Calculated properties

WC predicts that ScTi₅N₆ (C2/m, #12) (pressurized to 4 GPa) has a density of states within about 0.4 eV of the Fermi level of 0.378 states/eV per atom.
DFT-PBEsol gives AgPb₂As₃ (Cc, #9) (same cell size and shape as AgGe₂As₃) a density of states within about 0.4 eV of the Fermi level of 0.451 states/eV per atom.
WC predicts that Ti₃VSiC₂ (Cmcm, #63) (same cell size and shape as HfTi₃SiC₂) has a density of states within about 0.4 eV of the Fermi level of 0.543 states/eV per atom.
DFT-PBEsol gives OsBi₆O₁₂ (R3̄, #148) (pressurized to 8 GPa) a density of states within about 0.4 eV of the Fermi level of 0.303 states/eV per atom.
r2SCAN-L predicts that NbPtAg₃Pd (P1, #1) has a density of states within about 0.4 eV of the Fermi level of 0.622 states/eV per atom.
DFT (r2SCAN) gives PdAuAl2 (P-3m1) a density of states within about 0.4 eV of the Fermi level of 0.402 states/eV per atom.
rev-vdW-DF2 gives NbMoSe₄ (R3m, #160) a density of states within about 0.4 eV of the Fermi level of 0.407 states/eV per atom.
hybrid DFT (HSE06) predicts that Au₈Ag₃ (C2/m, #12) (-1.5% isotropic strain within the (001) plane) has a density of states within about 0.4 eV of the Fermi level of 0.226 states/eV per atom.